First-principles data

Pb3Sn2S2Se3 (R3m); DFT (r2SCAN) (remark: doubtful: the gap is so narrow that the bands may be inverted); hole conductivity effective mass (directional harmonic mean) 0.084 m_e
CaRu2S6 (P-31m); TASK; hole conductivity effective mass (directional harmonic mean) 0.525 m_e
SnSi2P3 (P1); HISS; hole conductivity effective mass (directional harmonic mean) 0.336 m_e
Ca2MgS3 (Immm); v2-sregTM; hole conductivity effective mass (directional harmonic mean) 0.535 m_e
AlVO4 (Cmcm); r²SCAN+rVV10; hole conductivity effective mass (directional harmonic mean) 1.883 m_e
Al5P2AsSb2 (R3m); DFT (r2SCAN); hole conductivity effective mass (directional harmonic mean) 0.266 m_e
InGaSSe2 (Cc); DFT (r2SCAN); hole conductivity effective mass (directional harmonic mean) 0.519 m_e; maximum phonon frequency at Γ (simulation cell) 371.7 cm^-1; ΔE_mix vs. I41md In2SSe2 and I41md Ga2SSe2 -2.972 meV per atom
Li2AuInCl6 (R3); DFT (r2SCAN); hole conductivity effective mass (directional harmonic mean) 1.845 m_e
InAl4P5 (I-4m2); DFT (LDA); hole conductivity effective mass (directional harmonic mean) 0.327 m_e
Ca2PCl (R-3m); GLLB-SC; hole conductivity effective mass (directional harmonic mean) 0.847 m_e
Pb6S3Se2Te (P3m1); r²SCAN+rVV10; hole conductivity effective mass (directional harmonic mean) 0.439 m_e
MgCdZn3Se5 (Imm2); optPBE-vdW; hole conductivity effective mass (directional harmonic mean) 0.296 m_e